First-principles data

| formula | case | theory | net spin on all the Mg atoms [electrons] | net spin on all the Na atoms [electrons] | net spin on all the O atoms [electrons] |
|---|---|---|---|---|---|
| B1 MgO | vacancy–Na complex (VMg–NaMg), charge state 0, total spin 3/2, point group approx. Cs | PBEsol on HSE06 geometries | -0.03 | 0.00 | 3.03 |